First-principles data

r2SCAN+rVV10 run on Tl3MoH5TeO9 in P1 finished: pressure coefficient of the mean refractive index = 49.46 10⁻³ per GPa, highest photoelastic stress coefficient = 28.69 per TPa, largest longitudinal-mode acousto-optic figure of merit = 111.3 10⁻¹⁵ s³/kg, max. Brillouin FOM (n⁷p²/ρv) = 834.6 10⁻⁹ m² s/kg